Simulation summary

GeNbCSn (P3m1)
functional: MACE-MPA-0 (machine-learned potential)
volume: 18.7 Å³ per atom

ordered W$_{0.5}$Mo$_{0.5}$O$_3$ (Fm$\bar{3}$m), under biaxial strain of +3% in the (001) plane, other dimensions fixed
functional: PET-OMat-S (machine-learned potential)
energy relative to the unstrained cell: 41.76 meV/atom
mean in-plane stress, positive in tension: 14.41 GPa

NiRu$_2$Co (P$\bar{6}$m2)
functional: GGA-PBEsol
net moment: 0.20 μB per atom

MgPbZr$_2$S$_6$ (Pmm2)
functional: HSE06@PBE
computed smallest direct gap: 2.853 eV

V$_3$Mn$_3$Sn$_2$ (Amm2), biaxially strained by +1.6% in the (001) plane
functional: r²SCAN
remark: doubtful
net moment: 0.56 μB per atom

BaMnO$_3$ (barium manganese trioxide) (P6$_3$mc), spin polarization neglected
functional: GGA-PBEsol
lattice constant a: 5.596 Å
lattice constant c: 4.720 Å
density: 6.235 g/cm³
mean distance to the nearest neighbour: 2.059 Å
experiment: BaMnO3 (α, BaNiO3 type, P63mc): a = 5.672 Å (X-ray diffraction), density = 6.06 g/cm³ (pycnometry)

Ge9Si (R3m), +2.4% biaxial strain in the (0001) plane
functional: Tersoff (force field)
volume: 23.2 Å³ per atom

WMo$_3$SeTe$_7$ (Pm), biaxially strained by +1.6% in the (001) plane
functional: r2SCAN+D3(BJ)
remark: doubtful
energy relative to the unstrained cell: 5.578 meV/atom

TiTaCoAl$_3$ (Amm2)
functional: r²SCAN
longest distance from Ta to its first shell of neighbours: 2.978 Å

ordered SrCl$_{0.4}$Br$_{1.6}$ (P4/n)
functional: GGA-PBEsol
lattice constant a: 11.35 Å
lattice constant c: 6.930 Å
density: 4.268 g/cm³
mean distance to the nearest neighbour: 3.031 Å

YLuSe2F2 (R-3m), +1.6% biaxial strain parallel to (0001), zero out-of-plane strain
functional: GGA-PBEsol
hole mass (harmonic mean over directions): 0.421 m_e
energy relative to the unstrained cell: 5.335 meV/atom
mean in-plane stress, positive in tension: 2.669 GPa

GaAl2Sb3 (P3m1), at 2 GPa
functional: HSE06@PBE
computed band gap: 1.30 eV

W3MoS8 (P-6m2)
functional: r2SCAN+rVV10
volume: 18.1 Å³ per atom

ordered Ge$_{1.5}$Si$_{1.5}$N$_4$ (Pm)
functional: GGA-PBEsol
hole mass (harmonic mean over directions): 1.293 m_e

ordered Sc$_{0.25}$Al$_{0.75}$N (P$\bar{4}$3m)
functional: LDA
computed smallest direct gap: 3.666 eV

Mn2As (P4/nmm), +2.4% uniaxial strain along [110], other dimensions held
functional: MACE-MPA-0 (machine-learned potential)
energy relative to the unstrained cell: 4.606 meV/atom
uniaxial stress, positive in tension: 4.197 GPa

Mg$_5$Cd$_2$O$_7$ (I4/mmm), biaxially strained by -1.5% in the (001) plane
functional: GGA-PBE
mean electron mass: 0.27 electron masses

pre-perovskite lead(II) titanate (I4/m), biaxially strained by +3% in the (001) plane
functional: HSE
computed band gap: 3.82 eV

B3 zinc monoxide, under biaxial strain of +2% in the (111) plane, other dimensions fixed
functional: GW (G0W0 from PBE)
computed band gap: 1.51 eV
experiment: unstrained ZnO (zinc blende, F-43m): band gap = 3.27 eV

VO2 (I41/a), on the lattice of NbO2
functional: GGA-PBE
remark: doubtful
largest spin moment on one atom: 0.808 μB

Ta$_4$Co$_7$Ge$_6$ (Im$\bar{3}$m)
functional: MACE-MPA-0 (machine-learned potential)
energy of formation: -0.28 eV per atom

BaAg$_2$GeS$_4$ (I$\bar{4}$2m), biaxially strained by +2% in the (001) plane
functional: GGA-PBEsol
remark: doubtful: the gap is so narrow that the bands may be inverted
hole mass (harmonic mean over directions): 0.465 m_e

Mg$_5$In$_3$ (P3m1)
functional: PET-OMat-S (machine-learned potential)
lowest optical phonon at the zone centre (negative if imaginary): 18.23 cm⁻¹

Ta2WNbP4 (P3m1)
functional: GGA-PBE
remark: doubtful: it includes the strain energy of another functional's geometry
energy of formation: -0.84 eV per atom

TiTaC$_2$ (R$\bar{3}$m), biaxially strained by -1.5% in the (0001) plane
functional: GGA-PBE
density of states within about 0.2 eV of the Fermi level: 0.289 states/eV per atom
mean Fermi velocity: 6.973 10⁵ m/s

Pt$_3$NiSi$_4$ (P2$_1$/m)
functional: GGA-PBEsol
density of states within about 0.4 eV of the Fermi level: 0.263 states/eV per atom

Fe2CoNi (P-6m2)
functional: GGA-PBEsol
lattice constant a: 2.453 Å
lattice constant c: 8.114 Å
density: 9.004 g/cm³
mean distance to the nearest neighbour: 2.453 Å
shortest distance from Fe to its first shell of neighbours: 2.453 Å
longest distance from Fe to its first shell of neighbours: 2.481 Å

MgZnSSe (P3m1), biaxially strained by +1% in the (0001) plane
functional: GGA-PBE
lattice constant a: 4.073 Å
lattice constant c: 6.595 Å
density: 3.517 g/cm³
mean distance to the nearest neighbour: 2.463 Å
shortest distance from S to its first shell of neighbours: 2.451 Å
longest distance from S to its first shell of neighbours: 2.470 Å

La$_2$YTi$_3$O$_9$ (P$\bar{3}$m1), at 8 GPa
functional: GGA-PBE
density of states within about 0.4 eV of the Fermi level: 0.397 states/eV per atom

Pt$_3$Cu$_3$SnSb (Pmm2)
functional: SevenNet-l3i5 (machine-learned potential)
volume: 15.9 Å³ per atom

IrCo (R$\bar{3}$m)
functional: PW91
remark: not the ground state
net moment: 0.75 μB per atom

ordered Hf$_{0.75}$Zr$_{0.25}$O$_2$ (Pmm2)
functional: GGA-PBEsol
volume: 10.9 Å³ per atom